PBEsol predicts that a neutral vacancy on the Zr sublattice (V_{Zr}) (next to 4 Co and 3 Si) in orthorhombic CoZr2Si in Pmc21 (32-atom cell) has a density of states within about 0.4 eV of the Fermi level of 0.924 states/eV per atom.

HISS predicts that the (10-10) facet of hexagonal In3Pd2Sc3 in P-62m (6.4 Å film) (remark: doubtful: it includes the strain energy of another functional's geometry) has a surface energy of 1.56 J/m².

HSE06 predicts that the (001) facet of tetragonal CdSe in P42/mnm (8.6 Å film) has a calculated smallest direct gap of 2.382 eV. Experimentally, bulk CdSe (hexagonal, P63mc) has a band gap of 1.7 eV.

MEAM (force field) gives the (11-20) facet of hexagonal Co3Mn in P-6m2 (4.9 Å film) a surface energy of 1.90 J/m².

r2SCAN gives the (110) facet of monoclinic PdK2F4 in C2/m (10.0 Å film) a surface energy of 0.34 J/m².

HSE06 predicts that a neutral Ti vacancy (13-fold site) in Ti6FeIn2 in P-62m (27-atom cell, from the pure elements) (remark: doubtful: it includes the strain energy of another functional's geometry) has a formation energy of 1.83 eV.

mTASK predicts that cubic Ce4S5O3 in P-43m has a hole mass (harmonic mean over directions) of 0.916 m_e.

HSE06 gives tetragonal Al2Ru3TaTi4 in P4mm a density of states within about 0.2 eV of the Fermi level of 0.729 states/eV per atom.

HSE06 gives a neutral vacancy on the In sublattice (V_{In}) in rhombohedral InAu4Sc2Mg in R-3m (32-atom cell, from the pure elements) (remark: doubtful: it includes the strain energy of another functional's geometry) a formation energy of 1.89 eV.

HISS gives a K-for-Sr substitution (K_{Sr}) in tetragonal HfSrO3 in I4/mcm (1 in 6) a calculated widest gap near the Fermi level of 6.166 eV, a calculated gap between filled and empty levels of 0.000 eV, a net spin moment of the cell of 1 μB and a largest spin moment on one atom of 0.117 μB. Experimentally, undoped HfSrO3 (cubic perovskite, Pm-3m) has a band gap of 6.1 eV.

r2SCAN predicts that TaAg2Cu in P4/mmm has a lattice constant a of 2.797 Å, a lattice constant c of 8.112 Å, a density of 12.04 g/cm³, a mean distance to the nearest neighbour of 2.723 Å and a mean distance from Ag to its 12 nearest neighbours of 2.823 Å.

r2SCAN gives an Ag-for-Nb substitution (Ag_{Nb}) in A15 AlNb3 in Pm-3n (1 in 24) a density of states within about 0.4 eV of the Fermi level of 0.975 states/eV per atom.

LDA predicts that the (100) facet of monoclinic Zn7Cu2La3 in C2/m (4.4 Å film) has a density of states within about 0.2 eV of the Fermi level of 0.996 states/eV per atom.

PBEsol predicts that a neutral Mn interstitial (Mn_{i}) in tetragonal GaMnGe in I4/mmm (30-atom cell, from the pure elements) has a formation energy of 0.79 eV.

HSE06 gives the (110) facet of monoclinic Sc6Se5 in C2/m (10.8 Å film) a work function of 2.95 eV.

WC predicts that cubic Pt7Co in Fm-3m (remark: doubtful: it includes the strain energy of another functional's geometry) has an energy of mixing from Co and Pt in the Fm-3m structure of -23.95 meV/atom.

r2SCAN predicts that a neutral Ge-on-Si antisite in La2Ru2GeSi in P4mm (24-atom cell) has a density of states within about 0.4 eV of the Fermi level of 0.657 states/eV per atom.

r2SCAN+SOC predicts that tetragonal ZnSc2Y in P4/mmm has a density of states within about 0.4 eV of the Fermi level of 1.159 states/eV per atom.

rVV10 predicts that the (110) facet of tetragonal Al2Ru3Ta in P4/mmm (4.3 Å film) (remark: doubtful: it includes the strain energy of another functional's geometry) has a surface energy of 2.52 J/m².

r2SCAN gives a neutral Pb-on-Sn antisite (Pb_{Sn}) (site 3 of 3) in monoclinic Sn3Pb4S5Se2 in Cm (42-atom cell) a calculated gap between filled and empty levels of 0.173 eV.

MS1 predicts that tetragonal Fe5S4 in I4/m (remark: doubtful: it includes the strain energy of another functional's geometry) has a formation energy of -0.19 eV per atom.

MS-PBEl predicts that R-phase FeBiO3 has a calculated widest gap near the Fermi level of 1.671 eV and a calculated gap between filled and empty levels of 1.671 eV.

HSE06 predicts that the (10-10) surface of ScAuSn in P63mc (7.8 Å film) has a calculated band gap of 0.00 eV.

r2SCAN gives a slab model of the (11-20) surface of InSc2S (about 9 Å thick (on the ordered crystal's own axes)) a calculated band gap of 0.00 eV.